Simulation summary

PBE run on LaPd2In (P63/mmc) finished: crystal density = 8.62 g/cm3, decomposition energy (negative if stable) = -21 meV atom⁻¹, cohesive energy of the solid = 4.28 eV/atom, density of states at the Fermi energy = 0.53 per eV per atom
r²SCAN run on O2 Rb2 Zn1 (Ibam) finished: crystal density = 4.73 g/cm3, decomposition energy (negative if stable) = 8 meV atom⁻¹, cohesive energy of the solid = 3.15 eV/atom
r²SCAN run on Gd1 Ni2 Si2 (I4/mmm) finished: crystal density = 7.33 g/cm3, decomposition energy (negative if stable) = -55 meV atom⁻¹, cohesive energy of the solid = 5.37 eV/atom, density of states at the Fermi energy = 0.62 per eV per atom
r2SCAN+rVV10 run on LiScSe2 (P2/m) finished: crystal density = 4.31 g/cm3, decomposition energy (negative if stable) = 27 meV atom⁻¹, cohesive energy of the solid = 4.62 eV/atom
r2SCAN+rVV10 run on Cs3AuPbGe3 (P21/m) finished: crystal density = 5.70 g/cm3, cohesive energy of the solid = 3.01 eV/atom
r²SCAN run on Ho2Lu4O9 (Cm) finished: crystal density = 9.89 g/cm3, decomposition energy (negative if stable) = 36 meV atom⁻¹
r2SCAN+U run on Fe1 O2 Rb1 (Ima2) finished: crystal density = 4.22 g/cm3
PBE run on I1 In1 Te1 (P2_1/c) finished: crystal density = 4.51 g/cm3, decomposition energy (negative if stable) = -42 meV atom⁻¹, cohesive energy of the solid = 2.45 eV/atom [experiment: density 5.07 g/cm³ (monoclinic, experimental density, not X-ray)]